compound & symmetry & system & theory & DOS near EF (about ±0.2 eV) [states/eV per atom] \\
\hline
NiCuAl5 & R3m & - & PBEsol & 0.363 \\
PdPt3Ge2Si2 & Pm & +2.4% biaxial strain in the (001) plane & r2SCAN & 0.241 \\